Simulation summary

In3AlB2N6 (space group Cm), at 2.5 GPa by DFT-r2SCAN → hole effective mass mh* harmonically averaged over directions 0.454 m₀
monoclinic BiSbTe3 (space group No. 8) by PBE+D3(BJ) → density 7.281 g/cc, average nearest-neighbor distance ⟨dNN⟩ 3.044 Å, a-axis length 14.99 Å, b lattice parameter 8.660 Å, c lattice constant 11.21 Å, angle between the a and c axes of the conventional cell 116.5 degrees
tetragonal Li4BN2Cl (space group No. 123) by DFT-PBEsol (remark: without LO-TO splitting) → top zone-centre optical mode 1661 1/cm
NbCrSi (space group P-62m), on the lattice of NbReSi by DFT-PBE → average nearest-neighbor distance ⟨dNN⟩ 2.540 Å, ⟨d⟩ from the Cr site to its 4 NNs 2.506 Å